Calculated properties

- VWCr2 (space group F-43m): r²SCAN ε_2^inter(3 eV) 27, ε_2^inter(5 eV) 16
- Y6BiAs2Te3 (space group C2/m): r2SCAN+rVV10 ε_2^inter(0.5 eV) 43, ε_2^inter(0.75 eV) 17, ε_2^inter(1 eV) 10, ε_2^inter(1.25 eV) 5.6, ε_2^inter(1.5 eV) 3.9, ε_2^inter(2 eV) 5.3